monoclinic MoInO4F (C2/m), CB electrons by HSE06 with spin–orbit coupling => Seebeck coefficient at 600 K and a carrier concentration of 1e+18 cm⁻³ -748 μV K⁻¹, Seebeck coefficient at 600 K and a carrier concentration of 1e+19 cm⁻³ -550 μV K⁻¹, Seebeck coefficient at 600 K and a carrier concentration of 1e+20 cm⁻³ -351 μV K⁻¹, Seebeck coefficient at 600 K and a carrier concentration of 1e+21 cm⁻³ -155 μV K⁻¹
open-framework Si (Si24) (Cmcm), holes by HSE06 with spin–orbit coupling => Seebeck coefficient at 600 K and a carrier concentration of 1e+18 cm⁻³ 485 μV K⁻¹, Seebeck coefficient at 600 K and a carrier concentration of 1e+19 cm⁻³ 289 μV K⁻¹, Seebeck coefficient at 600 K and a carrier concentration of 1e+20 cm⁻³ 116 μV K⁻¹
CaZrTeO6 (P-31c), electrons by r2SCAN with spin–orbit coupling => Seebeck coefficient at 600 K and a carrier concentration of 1e+18 cm⁻³ -654 μV K⁻¹, Seebeck coefficient at 600 K and a carrier concentration of 1e+19 cm⁻³ -456 μV K⁻¹, Seebeck coefficient at 600 K and a carrier concentration of 1e+20 cm⁻³ -261 μV K⁻¹, Seebeck coefficient at 600 K and a carrier concentration of 1e+21 cm⁻³ -82 μV K⁻¹
triclinic KC3O5N4H (P-1), holes by HSE06 with spin–orbit coupling (remark: The holes are so heavy that they may hop rather than move in bands, which the calculation assumes) => Seebeck coefficient at 600 K and a carrier concentration of 1e+18 cm⁻³ 820 μV K⁻¹, Seebeck coefficient at 600 K and a carrier concentration of 1e+19 cm⁻³ 622 μV K⁻¹, Seebeck coefficient at 600 K and a carrier concentration of 1e+20 cm⁻³ 424 μV K⁻¹, Seebeck coefficient at 600 K and a carrier concentration of 1e+21 cm⁻³ 224 μV K⁻¹
tetragonal TiBa2Se2S2 (I4/mmm), holes by HSE06 with spin–orbit coupling => Seebeck coefficient at 600 K and a carrier concentration of 1e+18 cm⁻³ -47 μV K⁻¹, Seebeck coefficient at 600 K and a carrier concentration of 1e+19 cm⁻³ 323 μV K⁻¹, Seebeck coefficient at 600 K and a carrier concentration of 1e+20 cm⁻³ 198 μV K⁻¹, Seebeck coefficient at 600 K and a carrier concentration of 1e+21 cm⁻³ 112 μV K⁻¹
cubic Zn4B6O12Te (I-43m), holes by HSE06 with spin–orbit coupling (remark: The holes are so heavy that they may hop rather than move in bands, which the calculation assumes) => Seebeck coefficient at 600 K and a carrier concentration of 1e+18 cm⁻³ 819 μV K⁻¹, Seebeck coefficient at 600 K and a carrier concentration of 1e+19 cm⁻³ 621 μV K⁻¹, Seebeck coefficient at 600 K and a carrier concentration of 1e+20 cm⁻³ 422 μV K⁻¹, Seebeck coefficient at 600 K and a carrier concentration of 1e+21 cm⁻³ 221 μV K⁻¹
hexagonal germanium monoselenide, CB electrons by r2SCAN with spin–orbit coupling (remark: The undoped crystal's own electrons and holes change the coefficient by 10 μV/K or more up to 10¹⁹ per cm³ at 300 K, up to 10²⁰ at 600 K and up to 10²⁰ at 900 K, and the second set's often at heavier doping and lower temperature too. Those values hang on the gap, and on giving electrons and holes the same relaxation time. r2SCAN usually makes a gap too narrow. HSE06 gives these bands a gap of 0.21 eV) => Seebeck coefficient at 600 K and a carrier concentration of 1e+18 cm⁻³ -102 μV K⁻¹, Seebeck coefficient at 600 K and a carrier concentration of 1e+19 cm⁻³ -137 μV K⁻¹, Seebeck coefficient at 600 K and a carrier concentration of 1e+20 cm⁻³ -201 μV K⁻¹, Seebeck coefficient at 600 K and a carrier concentration of 1e+21 cm⁻³ -86 μV K⁻¹
TmH3 (P-3c1), holes by r2SCAN with spin–orbit coupling (remark: The undoped crystal's own electrons and holes change the coefficient by 10 μV/K or more up to 10¹⁹ per cm³ at 300 K, up to 10²⁰ at 600 K and up to 10²⁰ at 900 K, and the second set's often at heavier doping and lower temperature too. Those values hang on the gap, and on giving electrons and holes the same relaxation time. r2SCAN can close a real gap. In the DFT code and without spin-orbit coupling, HSE06 gives these bands a gap of 0.12 eV) => Seebeck coefficient at 600 K and a carrier concentration of 1e+18 cm⁻³ 9 μV K⁻¹, Seebeck coefficient at 600 K and a carrier concentration of 1e+19 cm⁻³ 20 μV K⁻¹, Seebeck coefficient at 600 K and a carrier concentration of 1e+20 cm⁻³ 72 μV K⁻¹
spinel Rh2MgO4, holes by r2SCAN with spin–orbit coupling (remark: The undoped crystal's own electrons and holes change the coefficient by 10 μV/K or more up to 10¹⁸ per cm³ at 900 K, and the second set's often at heavier doping and lower temperature too. Those values hang on the gap, and on giving electrons and holes the same relaxation time. r2SCAN usually makes a gap too narrow. HSE06 gives these bands a gap of 3.12 eV; The holes are so heavy that they may hop rather than move in bands, which the calculation assumes) => Seebeck coefficient at 600 K and a carrier concentration of 1e+18 cm⁻³ 873 μV K⁻¹, Seebeck coefficient at 600 K and a carrier concentration of 1e+19 cm⁻³ 675 μV K⁻¹, Seebeck coefficient at 600 K and a carrier concentration of 1e+20 cm⁻³ 477 μV K⁻¹, Seebeck coefficient at 600 K and a carrier concentration of 1e+21 cm⁻³ 280 μV K⁻¹
orthorhombic potassium palladium sulfide K2PdS2 (Immm), CB electrons by HSE06 with spin–orbit coupling => Seebeck coefficient at 600 K and a carrier concentration of 1e+18 cm⁻³ -694 μV K⁻¹, Seebeck coefficient at 600 K and a carrier concentration of 1e+19 cm⁻³ -496 μV K⁻¹, Seebeck coefficient at 600 K and a carrier concentration of 1e+20 cm⁻³ -298 μV K⁻¹, Seebeck coefficient at 600 K and a carrier concentration of 1e+21 cm⁻³ -108 μV K⁻¹
NiPd3S4 (P42/m), electrons by HSE06 with spin–orbit coupling => Seebeck coefficient at 600 K and a carrier concentration of 1e+18 cm⁻³ -545 μV K⁻¹, Seebeck coefficient at 600 K and a carrier concentration of 1e+19 cm⁻³ -348 μV K⁻¹, Seebeck coefficient at 600 K and a carrier concentration of 1e+20 cm⁻³ -158 μV K⁻¹, Seebeck coefficient at 600 K and a carrier concentration of 1e+21 cm⁻³ -61 μV K⁻¹
half-Heusler SnPtTh, CB electrons by HSE06 with spin–orbit coupling => Seebeck coefficient at 600 K and a carrier concentration of 1e+18 cm⁻³ -661 μV K⁻¹, Seebeck coefficient at 600 K and a carrier concentration of 1e+19 cm⁻³ -463 μV K⁻¹, Seebeck coefficient at 600 K and a carrier concentration of 1e+20 cm⁻³ -270 μV K⁻¹, Seebeck coefficient at 600 K and a carrier concentration of 1e+21 cm⁻³ -104 μV K⁻¹
ilmenite-type CuVO3 (R-3), holes by HSE06 with spin–orbit coupling => Seebeck coefficient at 600 K and a carrier concentration of 1e+18 cm⁻³ 874 μV K⁻¹, Seebeck coefficient at 600 K and a carrier concentration of 1e+19 cm⁻³ 676 μV K⁻¹, Seebeck coefficient at 600 K and a carrier concentration of 1e+20 cm⁻³ 478 μV K⁻¹, Seebeck coefficient at 600 K and a carrier concentration of 1e+21 cm⁻³ 278 μV K⁻¹
MgSc2HfN4 (P2/m), electrons by r2SCAN with spin–orbit coupling (remark: The undoped crystal's own electrons and holes change the coefficient by 10 μV/K or more up to 10¹⁸ per cm³ at 300 K, up to 10¹⁹ at 600 K and up to 10²⁰ at 900 K, and the second set's often at heavier doping and lower temperature too. Those values hang on the gap, and on giving electrons and holes the same relaxation time. r2SCAN usually makes a gap too narrow. HSE06 gives these bands a gap of 0.72 eV) => Seebeck coefficient at 600 K and a carrier concentration of 1e+18 cm⁻³ -114 μV K⁻¹, Seebeck coefficient at 600 K and a carrier concentration of 1e+19 cm⁻³ -178 μV K⁻¹, Seebeck coefficient at 600 K and a carrier concentration of 1e+20 cm⁻³ -120 μV K⁻¹
orthorhombic strontium aluminate (Ama2), holes by HSE06 with spin–orbit coupling => Seebeck coefficient at 600 K and a carrier concentration of 1e+18 cm⁻³ 782 μV K⁻¹, Seebeck coefficient at 600 K and a carrier concentration of 1e+19 cm⁻³ 583 μV K⁻¹, Seebeck coefficient at 600 K and a carrier concentration of 1e+20 cm⁻³ 386 μV K⁻¹, Seebeck coefficient at 600 K and a carrier concentration of 1e+21 cm⁻³ 193 μV K⁻¹
cubic zirconium rhodium antimonide ZrRhSb (F-43m), CB electrons by HSE06 with spin–orbit coupling => Seebeck coefficient at 600 K and a carrier concentration of 1e+18 cm⁻³ -731 μV K⁻¹, Seebeck coefficient at 600 K and a carrier concentration of 1e+19 cm⁻³ -532 μV K⁻¹, Seebeck coefficient at 600 K and a carrier concentration of 1e+20 cm⁻³ -335 μV K⁻¹, Seebeck coefficient at 600 K and a carrier concentration of 1e+21 cm⁻³ -150 μV K⁻¹